HSE12s predicts that a neutral vacancy on the palladium sublattice (V$_\text{Pd}$) in Pd$_{2}$PtSc$_{5}$ [Fmmm] (32-atom cell) has a mean density of states in a window of roughly ±0.4 eV centred on E$_{F}$ of 0.845 states/eV per atom.
r2SCAN+D3(BJ)-ATM gives Ca5NbN4F2 [Amm2] a mean density of states in a window of roughly ±0.4 eV centred on E$_{F}$ of 0.197 states/eV per atom.
HSE gives Al substituting for Sn in Nb4SnC2P [P-6m2] (1 in 4) a mean density of states in a window of roughly ±0.4 eV centred on E$_{F}$ of 0.350 states/eV per atom.
r2SCAN-L predicts that Al$_{2}$CuSe$_{4}$ [P-42m] has a mean density of states in a window of roughly ±0.4 eV centred on E$_{F}$ of 0.538 states/eV per atom.
rev-vdW-DF2 gives bismuth on the tellurium site (Bi$_\text{Te}$) in SnHfS$_{2}$Te$_{2}$ [Imma] (1 in 8) a mean density of states in a window of roughly ±0.4 eV centred on E$_{F}$ of 0.275 states/eV per atom.
GGA-PBEsol predicts that a neutral silicon-on-tungsten antisite defect (Si$_\text{W}$) (15-fold site) in NiW$_{9}$Si$_{6}$ [C2] (32-atom cell) has a mean density of states in a window of roughly ±0.4 eV centred on E$_{F}$ of 0.503 states/eV per atom.
rVV10 gives ReWMo$_{3}$S$_{9}$Te [Cm] a mean density of states in a window of roughly ±0.4 eV centred on E$_{F}$ of 0.470 states/eV per atom, a spin polarization near the Fermi level of 5.37 %, a maximum atom-resolved spin moment of 0.296 Bohr magnetons and a formation energy referenced to the Cm phases of Mo$_{4}$ReS$_{9}$Te and W$_{4}$ReS$_{9}$Te of -4.048 meV/atom.
HSE predicts that Al$_{2}$Ti$_{6}$N [Fm-3m] has a mean density of states in a window of roughly ±0.4 eV centred on E$_{F}$ of 0.835 states/eV per atom.